Computed values

When a Ge-on-B substitution (Ge(B)) in chalcopyrite CuBSe2 (1/8 substitution) is calculated with HSE06 (remark: doubtful), the computed widest gap near the Fermi level is 1.048 eV. When Cl substituting for I (next to 1 Ge) in K2HgGeI6 (R3) (1 in 24) is calculated with DD-r²SCANH (remark: doubtful: the step to a band edge, which was taken from another method's bands, may not hold here), the computed widest gap near the Fermi level is 3.989 eV and the computed gap between filled and empty levels is 3.989 eV. We ran r²SCAN+D3(BJ)-ATM on a Ge-on-Si substitution (Ge(Si)) in hafnon (HfSiO4) (1/8 substitution) and found that its computed widest gap near the Fermi level is 5.951 eV and its computed gap between filled and empty levels is 5.951 eV. When undoped HfSiO4 (amorphous) is measured, the band gap is 6.0 eV. When neutral antisite In on the Cu sublattice (In(Cu)) in InCuSiSe4 (I-4, tetragonal) (35 atoms/cell) is calculated with PBEsol, the computed widest gap near the Fermi level is 0.630 eV and the computed gap between filled and empty levels is 0.551 eV.